We ran r2SCAN on ZnAl3ON3 (P3m1) (temperature: 300, grain: 20) and found that its direction-averaged phonon thermal conductivity of the isotopically pure crystal at room temperature from the Boltzmann transport equation with r2SCAN is 68.98 W/m·K, its r2SCAN BTE 4ph share of heat-carrying phonon scattering at room temperature is 4.0 % and its phonon mean free path at 50% cumulative lattice thermal conductivity at room temperature (BTE, r2SCAN) is 124.4 nm.
When CdBe4Te5 (I-4m2) (temperature: 300) is calculated with r²SCAN+rVV10, the direction-averaged phonon thermal conductivity of the isotopically pure crystal at room temperature from the Boltzmann transport equation with r2SCAN is 11.69 W/m·K, the r2SCAN BTE 4ph share of heat-carrying phonon scattering at room temperature is 11.8 % and the phonon mean free path at 50% cumulative lattice thermal conductivity at room temperature (BTE, r2SCAN) is 51.3 nm.
When Mg3Zn3Mn2Mo7ON14 (P3m1, no. 156) (temperature: 300) is calculated with r2SCAN (remark: without scattering by spins), the direction-averaged phonon thermal conductivity of the isotopically pure crystal at room temperature from the Boltzmann transport equation with r2SCAN is 20.30 W/m·K.
We ran r2SCAN on In4S3 (Pnnm, no. 58) (temperature: 300) and found that its direction-averaged phonon thermal conductivity of the isotopically pure crystal at room temperature from the Boltzmann transport equation with r2SCAN is 0.71 W/m·K, its r2SCAN BTE 4ph share of heat-carrying phonon scattering at room temperature is 19.4 % and its phonon mean free path at 50% cumulative lattice thermal conductivity at room temperature (BTE, r2SCAN) is 9.1 nm.
When PbP2N4 (Ama2, no. 40) (temperature: 300) is calculated with r2SCAN, the direction-averaged phonon thermal conductivity of the isotopically pure crystal at room temperature from the Boltzmann transport equation with r2SCAN is 13.52 W/m·K, the r2SCAN BTE 4ph share of heat-carrying phonon scattering at room temperature is 7.9 % and the phonon mean free path at 50% cumulative lattice thermal conductivity at room temperature (BTE, r2SCAN) is 32.3 nm.
We ran r2SCAN on ZnBe15O16 (P-4m2, no. 115) (temperature: 300) and found that its direction-averaged phonon thermal conductivity of the isotopically pure crystal at room temperature from the Boltzmann transport equation with r2SCAN is 124.16 W/m·K, its r2SCAN BTE 4ph share of heat-carrying phonon scattering at room temperature is 4.2 % and its phonon mean free path at 50% cumulative lattice thermal conductivity at room temperature (BTE, r2SCAN) is 66.5 nm.
When Mg3VS4 (P6_3/mmc, no. 194) is calculated with r²SCAN+rVV10 (remark: without scattering by spins), the direction-averaged phonon thermal conductivity of the isotopically pure crystal at room temperature from the Boltzmann transport equation with r2SCAN is 8.59 W/m·K.
We ran r²SCAN+rVV10 on ordered W0.5Mo0.5SiP3 (P-3m1, no. 164) (temperature: 300) and found that its direction-averaged phonon thermal conductivity of the isotopically pure crystal at room temperature from the Boltzmann transport equation with r2SCAN is 54.41 W/m·K, its r2SCAN BTE 4ph share of heat-carrying phonon scattering at room temperature is 5.0 % and its phonon mean free path at 50% cumulative lattice thermal conductivity at room temperature (BTE, r2SCAN) is 139.8 nm.
We ran r²SCAN+rVV10 on Cs2AlBi2 (Pnma) (temperature: 300) and found that its direction-averaged phonon thermal conductivity of the isotopically pure crystal at room temperature from the Boltzmann transport equation with r2SCAN is 0.29 W/m·K, its r2SCAN BTE 4ph share of heat-carrying phonon scattering at room temperature is 22.7 % and its phonon mean free path at 50% cumulative lattice thermal conductivity at room temperature (BTE, r2SCAN) is 15.3 nm.
We ran r2SCAN on Cu10Mn3S8 (Cc, no. 9) (temperature: 300) (remark: without scattering by spins) and found that its direction-averaged phonon thermal conductivity of the isotopically pure crystal at room temperature from the Boltzmann transport equation with r2SCAN is 1.00 W/m·K.
When Li2Si13C13 (R3m, no. 160) (temperature: 300) is calculated with r2SCAN, the direction-averaged phonon thermal conductivity of the isotopically pure crystal at room temperature from the Boltzmann transport equation with r2SCAN is 99.65 W/m·K, the r2SCAN BTE 4ph share of heat-carrying phonon scattering at room temperature is 12.9 % and the phonon mean free path at 50% cumulative lattice thermal conductivity at room temperature (BTE, r2SCAN) is 86.4 nm.
We ran r2SCAN on ordered Mg0.7Zn0.3F2 (Pmn2_1, no. 31) (temperature: 300) and found that its direction-averaged phonon thermal conductivity of the isotopically pure crystal at room temperature from the Boltzmann transport equation with r2SCAN is 9.55 W/m·K, its r2SCAN BTE 4ph share of heat-carrying phonon scattering at room temperature is 9.0 % and its phonon mean free path at 50% cumulative lattice thermal conductivity at room temperature (BTE, r2SCAN) is 12.1 nm.
We ran r²SCAN+rVV10 on MoReS3Cl (P-1, no. 2) (temperature: 300) and found that its direction-averaged phonon thermal conductivity of the isotopically pure crystal at room temperature from the Boltzmann transport equation with r2SCAN is 25.91 W/m·K, its r2SCAN BTE 4ph share of heat-carrying phonon scattering at room temperature is 1.8 % and its phonon mean free path at 50% cumulative lattice thermal conductivity at room temperature (BTE, r2SCAN) is 147.6 nm.
We ran r2SCAN on delafossite CuScO2 (R-3m) (temperature: 300) and found that its direction-averaged phonon thermal conductivity of the isotopically pure crystal at room temperature from the Boltzmann transport equation with r2SCAN is 23.61 W/m·K, its r2SCAN BTE 4ph share of heat-carrying phonon scattering at room temperature is 17.6 % and its phonon mean free path at 50% cumulative lattice thermal conductivity at room temperature (BTE, r2SCAN) is 84.6 nm.
We ran r2SCAN on LiAlW4Si7N16 (R3m, no. 160) (temperature: 300) and found that its direction-averaged phonon thermal conductivity of the isotopically pure crystal at room temperature from the Boltzmann transport equation with r2SCAN is 97.37 W/m·K, its r2SCAN BTE 4ph share of heat-carrying phonon scattering at room temperature is 1.6 % and its phonon mean free path at 50% cumulative lattice thermal conductivity at room temperature (BTE, r2SCAN) is 300.7 nm.
When MnGeO4 (Pmn2_1, no. 31) is calculated with r2SCAN (remark: without scattering by spins), the direction-averaged phonon thermal conductivity of the isotopically pure crystal at room temperature from the Boltzmann transport equation with r2SCAN is 38.53 W/m·K.